Relaxed structures from a DFT study of C on Si's site next to P on Si's site in SiC (P63mc)

They can include metastable forms and reference structures, such as a clean host or a free molecule. Learned potentials proposed many of the starting structures, and made any amorphous part.

A periodic cell (C81PSi78, charge +1), relaxed in HSE06:
160
Lattice="-6.1455 10.6444 0 7.6819 -2.6611 -10.0561 -12.2911 -5.3222 0" pbc="T T T"
Si -3.057 -5.325 -10.054
Si -1.528 -2.663 -10.054
Si 0.01 -0.006 -10.055
Si 3.079 0.004 -10.055
Si 1.534 2.657 -10.055
Si 3.046 5.317 -10.055
Si 0.059 -5.317 -10.036
Si 1.574 -2.692 -10.046
Si 4.568 -2.707 -10.05
Si -6.157 0.022 -10.048
Si -3.057 0.009 -10.047
Si -7.691 2.648 -10.042
P -4.598 2.717 -10.041
Si -1.541 2.687 -10.042
C -3.094 5.321 -10.037
Si -0.06 5.307 -10.048
C -3.078 5.321 -8.385
C -6.146 -5.325 -8.173
C -3.072 -5.322 -8.17
C -7.681 -2.657 -8.173
C -4.61 -2.661 -8.172
C -1.539 -2.66 -8.171
C 1.535 -2.658 -8.169
C 4.607 -2.661 -8.172
C -9.224 0.001 -8.17
C -6.146 0.004 -8.171
C -3.075 -0.001 -8.171
C 0 -0.001 -8.17
C 3.075 0.004 -8.17
C -10.757 2.661 -8.171
C -7.686 2.663 -8.165
C -4.612 2.666 -8.232
C -1.536 2.659 -8.172
C 1.537 2.661 -8.171
C -6.151 5.325 -8.165
C -0.003 5.321 -8.172
Si -1.554 4.446 -7.592
Si -4.595 4.465 -7.593
Si -3.074 7.082 -7.59
Si -4.611 -6.209 -7.542
Si -6.148 -3.55 -7.545
Si -3.074 -3.548 -7.54
Si -0.003 -3.54 -7.538
Si -7.688 -0.888 -7.539
Si -4.611 -0.89 -7.54
Si -1.534 -0.889 -7.537
Si 1.54 -0.884 -7.541
Si 4.608 -0.887 -7.543
Si -9.228 1.772 -7.536
Si -6.162 1.769 -7.543
Si -3.06 1.766 -7.548
Si 0.005 1.773 -7.541
Si 3.075 1.777 -7.539
Si -7.688 4.438 -7.534
Si 1.531 4.433 -7.541
Si -0.004 7.096 -7.545
C -6.148 -3.548 -5.653
C -10.759 -0.887 -5.652
C -4.612 -0.888 -5.651
C -12.292 1.776 -5.654
C -6.141 1.777 -5.655
C -3.081 1.771 -5.661
C -0.001 1.776 -5.652
C -4.597 4.438 -5.692
C -1.554 4.442 -5.686
C -3.075 7.081 -5.681
C -7.681 -6.208 -5.648
C -9.215 -3.544 -5.644
C -3.075 -3.548 -5.649
C -7.682 -0.885 -5.645
C -1.539 -0.886 -5.646
C 1.538 -0.885 -5.649
C -9.221 1.775 -5.646
C -10.755 4.437 -5.647
C -7.687 4.437 -5.643
C -6.153 7.101 -5.648
Si -9.216 -5.319 -5.027
Si -6.143 -5.318 -5.033
Si -10.754 -2.659 -5.028
Si -7.676 -2.659 -5.019
Si -4.612 -2.664 -5.038
Si -1.545 -2.658 -5.018
Si -9.222 0 -5.027
Si -6.144 -0.005 -5.02
Si -3.077 -0.008 -5.021
Si 0 0.001 -5.027
Si -10.758 2.662 -5.029
Si -7.684 2.662 -5.026
Si -4.606 2.666 -5.037
Si -1.54 2.666 -5.044
Si -9.225 5.327 -5.019
Si -6.143 5.324 -5.041
Si -3.072 5.323 -5.038
Si -0.008 5.322 -5.044
Si -4.609 7.981 -5.039
Si -1.539 7.981 -5.04
C -4.612 -2.667 -3.16
C -12.296 -0.004 -3.152
C -4.608 2.664 -3.151
C -1.539 2.657 -3.152
C -6.144 5.32 -3.151
C -3.073 5.324 -3.15
C -9.213 -5.319 -3.133
C -10.75 -2.661 -3.14
C -7.667 -2.66 -3.116
C -9.219 -0.002 -3.141
C -6.142 -0.012 -3.125
C -3.079 -0.016 -3.127
C 0 -0.001 -3.142
C -13.827 2.668 -3.141
C -10.76 2.664 -3.136
C -7.683 2.658 -3.139
C -12.283 5.334 -3.135
C -9.231 5.329 -3.119
C -7.698 7.985 -3.125
C -4.612 7.984 -3.148
Si -10.755 -4.435 -2.514
Si -7.673 -4.438 -2.519
Si -12.291 -1.778 -2.519
Si -9.211 -1.775 -2.512
Si -6.109 -1.792 -2.478
Si -3.111 -1.798 -2.48
Si -13.825 0.89 -2.521
Si -10.759 0.884 -2.52
Si -7.679 0.879 -2.511
Si -4.608 0.889 -2.51
Si -1.541 0.878 -2.517
Si -15.37 3.548 -2.516
Si -9.22 3.549 -2.512
Si -6.144 3.547 -2.516
Si -3.07 3.549 -2.519
Si -12.288 3.567 -2.529
Si -10.761 6.242 -2.499
Si -7.681 6.208 -2.512
Si -4.61 6.209 -2.519
Si -6.155 8.869 -2.515
C -10.745 -4.438 -0.621
C -12.284 -1.784 -0.625
C -9.176 -1.785 -0.62
C -13.812 0.912 -0.627
C -10.758 0.896 -0.625
C -7.664 0.86 -0.62
C -4.607 0.894 -0.62
C -1.557 0.85 -0.625
C -15.378 3.549 -0.621
C -6.143 3.547 -0.624
C -9.225 3.566 -0.62
C -3.064 3.555 -0.626
C -12.27 3.653 -0.603
C -13.778 6.181 -0.592
C -7.69 6.203 -0.621
C -4.614 6.209 -0.626
C -6.189 8.865 -0.623
C -5.967 -1.878 -0.545
C -10.799 6.378 -0.537
C -9.413 8.747 -0.55
Si -15.361 0.01 -0.003
Si -12.29 -0.003 0
Si -1.541 2.644 -0.002
Si -6.153 10.637 0

A periodic cell (C81PSi78, charge -1), relaxed in HSE06:
160
Lattice="-6.1455 10.6444 0 7.6819 -2.6611 -10.0561 -12.2911 -5.3222 0" pbc="T T T"
Si -7.673 2.641 -10.05
Si -0.097 5.318 -10.053
Si 0.114 -5.328 -10.048
Si 1.614 -2.688 -10.016
Si 4.547 -2.68 -10.021
Si -6.178 -0.024 -10.048
C -3.067 6.072 -9.782
C -4.605 2.648 -8.258
C -3.066 5.396 -8.338
C -6.14 -5.31 -8.171
C -3.062 -5.323 -8.173
C -7.684 -2.656 -8.171
C -4.607 -2.662 -8.172
C -1.536 -2.663 -8.17
C -9.228 0.001 -8.169
C -6.153 -0.01 -8.167
C -3.073 -0.008 -8.173
C 0.001 0.005 -8.165
C 3.073 0.014 -8.167
C -10.751 2.664 -8.172
C -7.679 2.657 -8.171
C -1.539 2.659 -8.185
C 1.533 2.667 -8.17
C -6.134 5.325 -8.175
C -0.009 5.329 -8.173
C 1.521 -2.628 -8.143
C 4.631 -2.625 -8.149
Si -6.147 1.767 -7.558
Si -3.06 1.769 -7.562
Si -4.56 4.469 -7.633
Si -1.577 4.46 -7.617
Si -3.07 7.119 -7.62
Si -4.606 -6.207 -7.546
Si -6.145 -3.543 -7.541
Si -3.069 -3.549 -7.54
Si 0.006 -3.536 -7.539
Si -7.692 -0.888 -7.534
Si -4.609 -0.893 -7.537
Si -1.531 -0.889 -7.539
Si 1.535 -0.873 -7.53
Si 4.613 -0.873 -7.538
Si -9.223 1.775 -7.541
Si -0.007 1.781 -7.548
Si 3.069 1.782 -7.536
Si -7.669 4.436 -7.548
Si 1.52 4.439 -7.545
Si -0.007 7.108 -7.543
C -7.686 -6.199 -5.65
C -10.76 -0.883 -5.651
C -6.135 1.774 -5.665
C -3.08 1.771 -5.668
C -0.005 1.783 -5.653
C -10.754 4.436 -5.654
C -7.677 4.432 -5.658
C -4.592 4.442 -5.713
C -1.558 4.45 -5.696
C -3.078 7.114 -5.67
C -3.074 -3.55 -5.649
C -9.215 -3.538 -5.639
C -6.145 -3.545 -5.649
C -7.682 -0.885 -5.641
C -4.609 -0.895 -5.645
C -1.539 -0.885 -5.645
C 1.535 -0.871 -5.638
C -12.293 1.779 -5.65
C -9.218 1.775 -5.648
C -6.153 7.103 -5.644
Si -4.602 2.675 -5.051
Si -1.545 2.675 -5.05
Si -6.137 5.323 -5.05
Si -3.076 5.345 -5.057
Si -9.216 -5.315 -5.021
Si -6.149 -5.323 -5.036
Si -10.756 -2.656 -5.027
Si -7.671 -2.657 -5.008
Si -4.607 -2.67 -5.01
Si -1.546 -2.658 -5.011
Si -9.22 0.001 -5.023
Si -6.139 -0.005 -5.015
Si -3.076 -0.005 -5.016
Si -0.004 0.009 -5.022
Si -10.758 2.663 -5.026
Si -7.676 2.659 -5.031
Si -9.215 5.319 -5.025
Si -0.014 5.325 -5.047
Si -4.606 7.99 -5.034
Si -1.548 7.987 -5.039
C -12.297 -0.005 -3.153
C -4.608 2.671 -3.165
C -1.54 2.663 -3.156
C -12.3 5.31 -3.165
C -6.146 5.32 -3.157
C -3.08 5.326 -3.159
C -9.215 -5.321 -3.129
C -10.747 -2.661 -3.139
C -7.657 -2.662 -3.109
C -4.608 -2.697 -3.131
C -9.213 -0.005 -3.138
C -6.134 -0.017 -3.127
C -3.081 -0.013 -3.127
C -0.006 0.004 -3.137
C -7.675 2.649 -3.147
C -13.832 2.659 -3.141
C -10.758 2.657 -3.135
C -9.216 5.311 -3.148
C -7.705 7.988 -3.119
C -4.622 7.988 -3.141
Si -10.755 -4.437 -2.51
Si -7.662 -4.448 -2.515
Si -12.29 -1.778 -2.518
Si -9.199 -1.78 -2.507
Si -13.833 0.883 -2.523
Si -10.754 0.878 -2.517
Si -7.666 0.875 -2.496
Si -4.607 0.898 -2.509
Si -1.547 0.886 -2.502
Si -15.373 3.543 -2.513
Si -9.212 3.54 -2.505
Si -6.144 3.548 -2.519
Si -12.296 3.55 -2.517
Si -3.074 3.554 -2.524
Si -10.768 6.167 -2.473
Si -7.693 6.205 -2.512
Si -4.617 6.21 -2.521
Si -6.166 8.871 -2.508
Si -6.088 -1.797 -2.443
Si -3.123 -1.797 -2.446
C -10.817 5.954 -0.673
C -10.737 -4.443 -0.619
C -12.271 -1.781 -0.625
C -9.152 -1.799 -0.619
C -13.83 0.876 -0.628
C -10.751 0.871 -0.625
C -7.649 0.865 -0.611
C -4.605 0.931 -0.633
C -1.548 0.89 -0.616
C -15.388 3.535 -0.619
C -12.33 3.548 -0.595
C -9.193 3.501 -0.618
C -6.145 3.553 -0.626
C -3.066 3.558 -0.628
C -13.754 6.151 -0.598
C -7.716 6.198 -0.623
C -4.625 6.209 -0.625
C -6.204 8.868 -0.618
C -5.975 -1.797 -0.53
C -9.377 8.853 -0.532
Si -10.722 -2.666 -0.002
Si -12.287 -0.01 -0.002
Si -9.185 -0.009 -0.001
Si -0.018 0.001 -0.002
Si -10.741 2.647 -0.002
Si -7.666 2.632 0.001
Si -4.607 2.675 -0.003
Si -1.532 2.656 -0.004
P -12.243 5.288 -0.035
Si -9.262 5.291 -0.018
Si -6.171 5.323 -0.003
Si -3.083 5.323 -0.003
Si -4.651 7.981 -0.001

A periodic cell (C81PSi78, charge +1), relaxed in DD-r2SCAN (15.1% exact exchange):
160
Lattice="-6.1389 10.6328 0 7.6736 -2.6582 -10.0475 -12.2777 -5.3164 0" pbc="T T T"
Si -3.054 -5.319 -10.044
Si 0.058 -5.311 -10.025
Si -4.603 -2.66 -10.046
Si -1.525 -2.659 -10.044
Si 1.572 -2.686 -10.036
Si 4.565 -2.701 -10.04
Si -6.151 0.021 -10.037
Si -3.053 0.009 -10.037
Si 0.011 -0.005 -10.045
Si 3.075 0.005 -10.045
Si -7.683 2.645 -10.032
P -4.594 2.713 -10.031
Si -1.538 2.683 -10.032
Si 1.533 2.655 -10.045
C -3.09 5.318 -10.026
Si -0.057 5.301 -10.038
Si 3.044 5.312 -10.045
Si 1.527 7.968 -10.046
C -3.074 5.317 -8.368
C -6.139 -5.318 -8.165
C -3.068 -5.315 -8.163
C -7.672 -2.654 -8.166
C -4.604 -2.658 -8.164
C -1.536 -2.656 -8.163
C 1.534 -2.654 -8.161
C 4.603 -2.658 -8.164
C -9.213 0.001 -8.162
C -6.139 0.005 -8.163
C -3.071 0 -8.163
C 0 0 -8.163
C 3.072 0.004 -8.162
C -10.745 2.659 -8.163
C -7.677 2.66 -8.157
C -4.607 2.663 -8.223
C -1.534 2.656 -8.164
C 1.536 2.658 -8.163
C -6.144 5.32 -8.158
C -0.002 5.316 -8.164
Si -1.55 4.441 -7.583
Si -4.591 4.46 -7.584
Si -3.07 7.077 -7.581
Si -4.605 -6.202 -7.534
Si -6.141 -3.545 -7.538
Si -3.07 -3.544 -7.533
Si -0.002 -3.536 -7.53
Si -7.679 -0.887 -7.531
Si -4.606 -0.889 -7.532
Si -1.532 -0.888 -7.529
Si 1.539 -0.883 -7.533
Si 4.603 -0.885 -7.535
Si -9.217 1.771 -7.529
Si -6.156 1.767 -7.535
Si -3.056 1.764 -7.54
Si 0.006 1.771 -7.533
Si 3.072 1.775 -7.531
Si -7.679 4.434 -7.527
Si 1.53 4.429 -7.534
Si -0.003 7.089 -7.537
C -3.077 1.77 -5.656
C -4.592 4.433 -5.686
C -1.551 4.438 -5.679
C -3.071 7.075 -5.674
C -7.673 -6.201 -5.642
C -9.204 -3.54 -5.638
C -6.141 -3.543 -5.648
C -3.071 -3.544 -5.644
C -10.746 -0.885 -5.646
C -7.674 -0.884 -5.64
C -4.606 -0.887 -5.645
C -1.537 -0.885 -5.641
C 1.537 -0.883 -5.643
C -12.278 1.774 -5.648
C -9.21 1.773 -5.64
C -6.134 1.776 -5.65
C -0.001 1.774 -5.646
C -10.743 4.432 -5.642
C -7.678 4.433 -5.638
C -6.145 7.093 -5.642
Si -9.205 -5.313 -5.022
Si -6.136 -5.312 -5.028
Si -10.742 -2.656 -5.022
Si -7.668 -2.655 -5.014
Si -4.606 -2.66 -5.033
Si -1.542 -2.655 -5.013
Si -9.212 0 -5.021
Si -6.137 -0.005 -5.015
Si -3.073 -0.007 -5.016
Si 0.001 0.002 -5.022
Si -10.746 2.66 -5.023
Si -7.675 2.66 -5.021
Si -4.601 2.664 -5.032
Si -1.538 2.663 -5.037
Si -9.214 5.322 -5.014
Si -6.136 5.319 -5.035
Si -3.068 5.318 -5.033
Si -0.007 5.317 -5.037
Si -4.603 7.974 -5.033
Si -1.536 7.973 -5.035
C -4.607 -2.663 -3.156
C -9.202 -5.313 -3.13
C -10.738 -2.658 -3.137
C -7.658 -2.657 -3.114
C -12.282 -0.003 -3.148
C -9.209 -0.001 -3.137
C -6.135 -0.011 -3.123
C -3.075 -0.014 -3.125
C 0.001 0 -3.139
C -13.811 2.665 -3.138
C -10.747 2.661 -3.133
C -7.674 2.655 -3.135
C -4.603 2.661 -3.148
C -1.536 2.655 -3.148
C -12.269 5.328 -3.132
C -9.22 5.324 -3.117
C -6.137 5.315 -3.147
C -3.069 5.319 -3.147
C -7.689 7.977 -3.122
C -4.606 7.976 -3.144
Si -10.742 -4.43 -2.511
Si -7.664 -4.433 -2.517
Si -12.277 -1.776 -2.516
Si -9.2 -1.773 -2.509
Si -6.102 -1.79 -2.477
Si -3.106 -1.795 -2.479
Si -13.81 0.889 -2.518
Si -10.746 0.883 -2.516
Si -7.67 0.879 -2.508
Si -4.603 0.889 -2.507
Si -1.539 0.877 -2.513
Si -15.352 3.545 -2.513
Si -9.209 3.546 -2.509
Si -6.137 3.544 -2.513
Si -3.066 3.546 -2.516
Si -12.274 3.563 -2.526
Si -10.749 6.235 -2.498
Si -7.672 6.202 -2.509
Si -4.604 6.203 -2.516
Si -6.148 8.86 -2.511
C -10.733 -4.433 -0.62
C -12.27 -1.78 -0.623
C -9.166 -1.782 -0.619
C -13.797 0.911 -0.625
C -10.745 0.895 -0.623
C -7.656 0.861 -0.619
C -4.601 0.893 -0.619
C -1.554 0.851 -0.623
C -15.36 3.545 -0.62
C -6.136 3.543 -0.623
C -12.257 3.646 -0.602
C -9.214 3.562 -0.619
C -3.061 3.551 -0.625
C -13.763 6.175 -0.591
C -7.681 6.197 -0.62
C -4.608 6.203 -0.625
C -9.395 8.743 -0.551
C -6.18 8.856 -0.621
C -5.967 -1.871 -0.547
C -10.786 6.363 -0.539
Si -15.344 0.01 -0.001
Si -1.539 2.642 -0.001

A periodic cell (C81PSi78, charge -1), relaxed in DD-r2SCAN (15.1% exact exchange):
160
Lattice="-6.1389 10.6328 0 7.6736 -2.6582 -10.0475 -12.2777 -5.3164 0" pbc="T T T"
Si 0.111 -5.323 -10.037
Si 1.616 -2.687 -10.005
Si 4.539 -2.679 -10.011
Si -6.169 -0.024 -10.039
Si 0.016 -0.029 -10.047
Si -7.665 2.638 -10.041
Si -0.094 5.31 -10.043
C -3.063 6.076 -9.769
C -3.063 5.387 -8.32
C -6.133 -5.305 -8.163
C -3.059 -5.318 -8.165
C -7.676 -2.655 -8.163
C -4.602 -2.66 -8.164
C -1.534 -2.661 -8.163
C -9.217 0 -8.161
C -6.145 -0.011 -8.159
C -3.069 -0.009 -8.166
C 0.001 0.005 -8.158
C 3.07 0.013 -8.16
C -4.599 2.645 -8.248
C -10.739 2.66 -8.164
C -7.671 2.653 -8.164
C -1.537 2.655 -8.177
C 1.531 2.663 -8.163
C -6.128 5.318 -8.168
C -0.009 5.322 -8.166
C 1.518 -2.625 -8.135
C 4.627 -2.622 -8.141
Si -6.141 1.764 -7.551
Si -3.055 1.766 -7.555
Si -4.557 4.463 -7.623
Si -1.573 4.453 -7.608
Si -3.066 7.111 -7.617
Si -4.601 -6.201 -7.538
Si -6.138 -3.54 -7.534
Si -3.065 -3.546 -7.533
Si 0.007 -3.532 -7.531
Si -7.683 -0.888 -7.527
Si -4.603 -0.893 -7.53
Si -1.529 -0.889 -7.532
Si 1.533 -0.873 -7.523
Si 4.608 -0.873 -7.531
Si -9.213 1.772 -7.534
Si -0.006 1.778 -7.541
Si 3.066 1.779 -7.53
Si -7.661 4.43 -7.54
Si 1.519 4.433 -7.538
Si -0.006 7.1 -7.536
C -6.128 1.771 -5.66
C -3.076 1.768 -5.662
C -7.669 4.427 -5.653
C -4.587 4.436 -5.706
C -1.554 4.443 -5.688
C -3.074 7.105 -5.664
C -7.677 -6.193 -5.645
C -9.204 -3.535 -5.634
C -6.138 -3.543 -5.643
C -3.07 -3.547 -5.643
C -10.747 -0.883 -5.646
C -7.673 -0.885 -5.636
C -4.604 -0.895 -5.64
C -1.537 -0.885 -5.64
C 1.534 -0.871 -5.632
C -12.279 1.776 -5.644
C -9.208 1.772 -5.643
C -0.004 1.78 -5.647
C -10.742 4.43 -5.648
C -6.146 7.094 -5.639
Si -3.072 5.338 -5.052
Si -9.206 -5.31 -5.016
Si -6.142 -5.318 -5.03
Si -10.744 -2.654 -5.021
Si -7.663 -2.656 -5.004
Si -4.602 -2.668 -5.005
Si -1.543 -2.656 -5.006
Si -9.21 0 -5.018
Si -6.132 -0.006 -5.011
Si -3.072 -0.006 -5.011
Si -0.003 0.008 -5.017
Si -10.746 2.659 -5.021
Si -7.667 2.656 -5.026
Si -4.597 2.67 -5.046
Si -1.543 2.671 -5.044
Si -9.205 5.313 -5.02
Si -6.13 5.316 -5.044
Si -0.013 5.318 -5.041
Si -4.6 7.98 -5.03
Si -1.547 7.977 -5.034
C -4.603 2.667 -3.161
C -1.538 2.659 -3.152
C -12.286 5.303 -3.161
C -6.139 5.313 -3.153
C -3.076 5.32 -3.156
C -9.205 -5.316 -3.127
C -10.735 -2.66 -3.136
C -7.649 -2.661 -3.108
C -4.603 -2.694 -3.127
C -12.283 -0.006 -3.15
C -9.202 -0.006 -3.134
C -6.127 -0.017 -3.125
C -3.077 -0.013 -3.125
C -0.005 0.003 -3.133
C -7.667 2.645 -3.144
C -13.817 2.655 -3.138
C -10.746 2.653 -3.132
C -9.206 5.304 -3.144
C -7.696 7.978 -3.116
C -4.616 7.978 -3.138
Si -10.743 -4.433 -2.507
Si -7.653 -4.444 -2.514
Si -12.276 -1.777 -2.515
Si -9.189 -1.78 -2.504
Si -13.818 0.881 -2.52
Si -10.742 0.876 -2.514
Si -7.657 0.873 -2.493
Si -4.602 0.897 -2.507
Si -1.545 0.884 -2.498
Si -15.356 3.538 -2.51
Si -12.283 3.545 -2.516
Si -9.201 3.535 -2.502
Si -6.137 3.543 -2.516
Si -3.07 3.549 -2.521
Si -10.756 6.16 -2.47
Si -7.684 6.197 -2.509
Si -4.611 6.203 -2.518
Si -6.159 8.86 -2.505
Si -6.082 -1.796 -2.443
Si -3.119 -1.795 -2.445
C -10.803 5.947 -0.673
C -10.726 -4.439 -0.618
C -12.258 -1.78 -0.624
C -9.144 -1.797 -0.618
C -13.814 0.875 -0.626
C -10.739 0.869 -0.624
C -7.641 0.864 -0.61
C -4.599 0.93 -0.632
C -1.546 0.888 -0.615
C -15.37 3.53 -0.618
C -12.315 3.542 -0.595
C -9.183 3.497 -0.617
C -6.138 3.548 -0.625
C -3.062 3.553 -0.627
C -13.74 6.144 -0.598
C -7.707 6.19 -0.622
C -4.619 6.201 -0.624
C -6.195 8.857 -0.617
C -5.977 -1.793 -0.533
C -9.358 8.845 -0.535
Si -10.711 -2.665 0
Si -12.273 -0.011 -0.002
Si -9.175 -0.01 0
Si -0.018 0.001 -0.001
Si -10.729 2.642 -0.001
Si -4.602 2.672 -0.003
Si -1.531 2.652 -0.003
P -12.228 5.284 -0.034
Si -9.252 5.286 -0.017
Si -6.163 5.317 -0.002
Si -3.079 5.316 -0.002
Si -4.645 7.971 0

A periodic cell (C81PSi78, charge -1), relaxed in r2SCAN:
160
Lattice="-6.1557 10.662 0 7.6947 -2.6655 -10.0772 -12.3115 -5.331 0" pbc="T T T"
Si 0.111 -5.337 -10.067
Si -6.186 -0.025 -10.068
Si 0.015 -0.029 -10.076
Si -7.686 2.645 -10.07
Si -0.094 5.325 -10.072
Si 1.616 -2.691 -10.036
Si 4.556 -2.683 -10.041
C -3.072 6.08 -9.803
C -4.611 2.652 -8.271
C -3.071 5.405 -8.347
C -6.149 -5.32 -8.188
C -3.067 -5.333 -8.189
C -7.697 -2.662 -8.187
C -4.615 -2.667 -8.189
C -1.538 -2.669 -8.187
C 1.524 -2.633 -8.16
C 4.639 -2.63 -8.166
C -9.243 0 -8.186
C -6.162 -0.011 -8.184
C -3.077 -0.009 -8.19
C 0.001 0.004 -8.182
C 3.079 0.013 -8.184
C -10.769 2.667 -8.188
C -7.692 2.661 -8.188
C -1.541 2.662 -8.202
C 1.535 2.671 -8.187
C -6.143 5.333 -8.192
C -0.01 5.337 -8.19
Si -4.614 -6.218 -7.56
Si -3.074 -3.555 -7.555
Si -6.155 -3.55 -7.556
Si 0.007 -3.542 -7.554
Si -4.616 -0.895 -7.552
Si -1.533 -0.892 -7.554
Si 4.621 -0.875 -7.553
Si -9.238 1.777 -7.557
Si -6.158 1.769 -7.574
Si -3.064 1.771 -7.577
Si -0.006 1.783 -7.564
Si 3.074 1.784 -7.552
Si -7.681 4.442 -7.562
Si 1.523 4.445 -7.56
Si -4.568 4.475 -7.645
Si -1.578 4.465 -7.63
Si -3.074 7.131 -7.634
Si -0.007 7.119 -7.558
Si -7.704 -0.891 -7.55
Si 1.537 -0.875 -7.545
C -7.698 -6.21 -5.662
C -6.155 -3.552 -5.66
C -3.079 -3.557 -5.66
C -9.23 -3.545 -5.651
C -10.777 -0.885 -5.663
C -7.695 -0.888 -5.653
C -4.616 -0.897 -5.656
C -1.541 -0.888 -5.656
C -12.313 1.781 -5.661
C -9.233 1.777 -5.66
C -6.145 1.776 -5.677
C -3.084 1.773 -5.679
C -0.004 1.785 -5.664
C -10.772 4.442 -5.665
C -7.69 4.439 -5.67
C -4.6 4.449 -5.722
C -1.559 4.456 -5.705
C -6.163 7.114 -5.655
C -3.083 7.125 -5.68
C 1.538 -0.874 -5.649
Si -4.609 2.678 -5.061
Si -1.547 2.679 -5.059
Si -6.147 5.331 -5.059
Si -0.013 5.333 -5.056
Si -3.08 5.352 -5.066
Si -9.232 -5.325 -5.031
Si -6.159 -5.333 -5.045
Si -10.774 -2.661 -5.036
Si -7.684 -2.663 -5.019
Si -4.615 -2.675 -5.02
Si -1.547 -2.663 -5.021
Si -9.235 0 -5.033
Si -6.149 -0.006 -5.025
Si -3.081 -0.006 -5.026
Si -0.003 0.008 -5.032
Si -10.776 2.666 -5.036
Si -7.688 2.663 -5.041
Si -9.23 5.327 -5.035
Si -4.613 8.002 -5.043
Si -1.55 7.999 -5.048
C -12.317 -0.006 -3.159
C -7.688 2.653 -3.154
C -4.615 2.674 -3.171
C -1.542 2.667 -3.162
C -12.32 5.317 -3.171
C -9.231 5.319 -3.154
C -6.156 5.328 -3.162
C -3.084 5.334 -3.165
C -9.23 -5.331 -3.137
C -10.765 -2.667 -3.145
C -7.67 -2.668 -3.118
C -4.616 -2.702 -3.136
C -9.228 -0.006 -3.144
C -6.144 -0.017 -3.134
C -3.085 -0.014 -3.134
C -0.005 0.003 -3.143
C -13.855 2.662 -3.148
C -10.775 2.66 -3.142
C -7.717 8 -3.126
C -4.629 8 -3.147
Si -7.674 -4.456 -2.522
Si -10.772 -4.445 -2.515
Si -12.31 -1.782 -2.523
Si -9.214 -1.785 -2.512
Si -6.099 -1.801 -2.45
Si -3.127 -1.801 -2.452
Si -13.856 0.884 -2.527
Si -10.772 0.878 -2.521
Si -7.679 0.876 -2.501
Si -4.614 0.899 -2.513
Si -1.549 0.886 -2.506
Si -15.398 3.548 -2.517
Si -9.227 3.544 -2.51
Si -12.317 3.554 -2.523
Si -6.154 3.553 -2.523
Si -3.079 3.559 -2.528
Si -10.785 6.176 -2.478
Si -7.706 6.214 -2.517
Si -4.624 6.22 -2.525
Si -6.175 8.885 -2.512
C -10.832 5.963 -0.675
C -10.755 -4.451 -0.62
C -12.291 -1.785 -0.626
C -9.168 -1.802 -0.62
C -13.853 0.877 -0.628
C -10.768 0.872 -0.626
C -7.663 0.867 -0.612
C -4.612 0.932 -0.633
C -1.549 0.89 -0.617
C -15.412 3.54 -0.62
C -9.209 3.507 -0.619
C -12.349 3.55 -0.597
C -6.155 3.557 -0.626
C -3.071 3.562 -0.629
C -13.778 6.163 -0.601
C -7.728 6.208 -0.624
C -4.632 6.218 -0.626
C -6.212 8.882 -0.619
C -5.991 -1.797 -0.533
C -9.385 8.87 -0.535
Si -10.74 -2.672 0
Si -12.307 -0.011 -0.001
Si -9.201 -0.01 0
Si -0.017 0 -0.001
Si -10.758 2.649 -0.001
Si -4.614 2.679 -0.002
Si -1.534 2.66 -0.003
P -12.261 5.299 -0.034
Si -9.277 5.3 -0.016
Si -6.181 5.331 -0.002
Si -3.087 5.33 -0.002
Si -4.657 7.993 0.001
